DFT results

beta-Si3N4 in P63/m, Al on Si's site, charge 0, spin 1/2, about Cs symmetry, nucleus: N with 2 Si at 1.77 Å and 1 Al at 1.91 Å, with the most spin by r2SCAN on HSE06 geometries (remark: in a test radical the isotropic part was over 25% off the all-electron value) → isotropic ¹⁴N hyperfine coupling a 39.0 MHz, axial ¹⁴N hyperfine coupling b (A∥ = a + 2b) 30.4 MHz
wurtzite aluminum nitride in P6₃mc, oxygen incorporated on the nitrogen sublattice complexed with a vacant nitrogen site, charge +1, spin 1/2, about Cs symmetry, nucleus: N with 4 Al at 1.88 to 1.89 Å, 4.75 Å from the atom with the most spin, mean of 2 alike by DFT-HSE06 → isotropic ¹⁴N hyperfine coupling a 12.1 MHz, axial ¹⁴N hyperfine coupling b (A∥ = a + 2b) 1.49 MHz, quadrupole coupling eQVzz/h of ¹⁴N 0.20 MHz, field-gradient asymmetry η 0.46, net spin on the atom (in its Voronoi cell) 0.033 electrons, net s spin on the atom (in its PAW sphere) 0.004 electrons
wurtzite GaN in P63mc, Si on Ga's site next to a vacancy of Ga, charge -1, spin 1/2, about C1 symmetry, nucleus: N with 4 Ga at 1.94 to 1.96 Å, 2.97 Å from the atom with the most spin by DD-PBE0 on HSE06 geometries → isotropic ¹⁴N hyperfine coupling a 4.37 MHz, axial ¹⁴N hyperfine coupling b (A∥ = a + 2b) 2.09 MHz, quadrupole coupling eQVzz/h of ¹⁴N -0.05 MHz, net spin on the atom (in its Voronoi cell) 0.036 electrons